Simulation summary

We ran DFT (r2SCAN) on the (110) surface of YFe4Al8 (I4/mmm) (remark: on the Fe side of (110), nearest to Fe, at a higher saddle than the lowest, with the bond at 1.28 Å) and found that its transition-state energy ETS for dissociative adsorption of H2O (r²SCAN) is -0.29 eV.